compound  theory  remark  result
O/InAs(110) (single adatom, bare surface)  PBEsol  the same calculation in r2SCAN+rVV10 missed its lab check on barriers; the saddle lies beneath the surface  hopping diffusion barrier in the easiest direction 1.456 eV; hopping diffusion barrier in the second easiest direction 1.569 eV
a single Pd adatom on monolayer h-BN  rev-vdW-DF2  the same calculation in r2SCAN+rVV10 missed its lab check on barriers  hopping diffusion barrier in the easiest direction 0.203 eV
isolated Co adatom on strained Mo(110) (in-plane εxx = εyy = −3%)  PBEsol  not checked against measurements; functionals disagree on its spin  hopping diffusion barrier in the easiest direction 0.559 eV
W monomer on Ta(110) with a quarter of the first-layer atoms replaced by Ni  RPBE  not checked against measurements; the adatom is metastable, as it's lower once it enters or rearranges the surface; it may sink or react before it hops; the added element's arrangement is assumed  hopping diffusion barrier in the easiest direction 1.627 eV; barrier for exchange with a surface atom 0.172 eV
Re_1 on Cu(111)  RPBE  the same calculation in r2SCAN+rVV10 missed its lab check on barriers  hopping diffusion barrier in the easiest direction 0.017 eV
isolated Pb adatom on H-covered Ru(0001) (1 ML H, fcc sites)  r²SCAN+rVV10  this method missed its lab check on barriers  hopping diffusion barrier in the easiest direction 0.055 eV
Pb/GaN(10-10) (single adatom, bare surface)  HSE06//r²SCAN+rVV10  the same calculation in r2SCAN+rVV10 missed its lab check on barriers; assumes that the spin changes freely along the path  hopping diffusion barrier in the easiest direction 0.525 eV; hopping diffusion barrier in the second easiest direction 1.260 eV
Ag_1 on Nb(110)  r²SCAN+rVV10  this method missed its lab check on barriers  hopping diffusion barrier in the easiest direction 0.240 eV
isolated Zr atom adsorbed on the basal plane of single-layer 1T-HfS2  r²SCAN+rVV10  this method missed its lab check on barriers; may depend on the cell and k-mesh; assumes that the spin changes freely along the path  hopping diffusion barrier in the easiest direction 1.061 eV
Zn/ZrN(100) (single adatom, bare surface)  rev-vdW-DF2  the same calculation in r2SCAN+rVV10 missed its lab check on barriers; the program warned about an electronic state  hopping diffusion barrier in the easiest direction 0.071 eV
a single Zn adatom on Si(100)-(2×1), with one H on each dimer atom  PBEsol  the same calculation in r2SCAN+rVV10 missed its lab check on barriers  hopping diffusion barrier in the easiest direction 0.299 eV; hopping diffusion barrier in the second easiest direction 0.314 eV
Pt adatom on monolayer WSe2, biaxial tensile strain ε = 3%, single-adatom limit  HSE06//r²SCAN+rVV10  the same calculation in r2SCAN+rVV10 missed its lab check on barriers  hopping diffusion barrier in the easiest direction 0.735 eV
isolated Pt adatom on H-terminated 4H-SiC(0001) (one H per topmost Si)  rev-vdW-DF2  the same calculation in r2SCAN+rVV10 missed its lab check on barriers; it has partly or wholly broken a bond of the surface  hopping diffusion barrier in the easiest direction 0.255 eV
single Si adatom on diamond(111):H with every top C atom bearing one H  rev-vdW-DF2  the same calculation in r2SCAN+rVV10 missed its lab check on barriers  hopping diffusion barrier in the easiest direction 0.067 eV
Ti adatom on Ti(0001), 3% biaxial tension  r²SCAN+rVV10  not checked against measurements  hopping diffusion barrier in the easiest direction 0.236 eV
Ag_1 on W(100)  PBEsol  the same calculation in r2SCAN+rVV10 missed its lab check on barriers  hopping diffusion barrier in the easiest direction 0.504 eV; hopping diffusion barrier in the second easiest direction 0.515 eV
Cl_1 on Al(110)  RPBE  the same calculation in r2SCAN+rVV10 missed its lab check on barriers  hopping diffusion barrier in the easiest direction 0.179 eV; hopping diffusion barrier in the second easiest direction 0.402 eV
isolated Au atom adsorbed on the basal plane of single-layer 1T-SnS2  HSE06//r²SCAN+rVV10  the same calculation in r2SCAN+rVV10 missed its lab check on barriers; the program warned about an electronic state; may depend on the cell and k-mesh  hopping diffusion barrier in the easiest direction 0.509 eV
single W adatom on N-covered Rh(111) (θ_N = 0.25 ML)  PBEsol  not checked against measurements; the search for paths was incomplete; a lower route may have been missed; the added element's arrangement is assumed  hopping diffusion barrier in the easiest direction 1.285 eV
a single Sb adatom on Au(111)  r²SCAN+rVV10  this method missed its lab check on barriers  hopping diffusion barrier in the easiest direction 0.216 eV
isolated Ni adatom on the clean, W-terminated WC(0001) surface  RPBE  the same calculation in r2SCAN+rVV10 missed its lab check on barriers  hopping diffusion barrier in the easiest direction 0.420 eV
adsorbed Na monomer on the p(2×2) buckled-dimer phase of clean Ge(100)  r²SCAN+rVV10  this method missed its lab check on barriers; it lies within the top layers, so is no ordinary adatom; may depend on the cell and k-mesh  hopping diffusion barrier in the easiest direction 0.044 eV; hopping diffusion barrier in the second easiest direction 0.234 eV
a single H adatom on Ag(110)  RPBE  the same calculation in r2SCAN+rVV10 missed its lab check on barriers  hopping diffusion barrier in the easiest direction 0.139 eV
Ni adatom on monolayer WS2, biaxial tensile strain ε = 1.5%, single-adatom limit  rev-vdW-DF2  the same calculation in r2SCAN+rVV10 missed its lab check on barriers  hopping diffusion barrier in the easiest direction 0.847 eV
a single Au adatom on bare TaC(100)  r²SCAN+rVV10  this method missed its lab check on barriers  hopping diffusion barrier in the easiest direction 0.072 eV
Cr/NiAl(110) (single adatom, bare surface)  RPBE  the same calculation in r2SCAN+rVV10 missed its lab check on barriers  hopping diffusion barrier in the easiest direction 0.256 eV; hopping diffusion barrier in the second easiest direction 0.335 eV
a single H adatom on Zr(0001)  PBEsol  the same calculation in r2SCAN+rVV10 missed its lab check on barriers  hopping diffusion barrier in the easiest direction 0.309 eV
single Zr adatom on bare CoSi2(111), ending in a Si-Co-Si trilayer  rev-vdW-DF2  the same calculation in r2SCAN+rVV10 missed its lab check on barriers  hopping diffusion barrier in the easiest direction 1.482 eV
F/MgO(100) (single adatom, bare surface)  HSE06//r²SCAN+rVV10  the same calculation in r2SCAN+rVV10 missed its lab check on barriers  hopping diffusion barrier in the easiest direction 0.009 eV
lone Sb adatom on TiN(111) with a complete NH adlayer where the next N atoms would sit  r²SCAN+rVV10  this method missed its lab check on barriers; it has partly or wholly broken a bond of the surface; an idealized termination  hopping diffusion barrier in the easiest direction 0.837 eV
isolated Ta adatom on Pt(111) under 1.5% biaxial tensile strain  r²SCAN+rVV10  not checked against measurements; the slab's magnetism may be an artefact  hopping diffusion barrier in the easiest direction 0.364 eV
isolated F atom adsorbed on the basal plane of single-layer 1T-PtSe2  rev-vdW-DF2  the same calculation in r2SCAN+rVV10 missed its lab check on barriers  hopping diffusion barrier in the easiest direction 0.229 eV